DFT results

Ge(100)-(2×1):H (one H per dimer atom) with 1.6 O per nm² adsorbed, 1.28 nm² slab cell | r²SCAN+rVV10 (remark: a rebuilt layer, which a real surface needn't reach) | mean Bader charge (added O bonded to 2 Ge): -1.27 e | mean O-Ge bond length (added O bonded to 2 Ge): 1.794 Å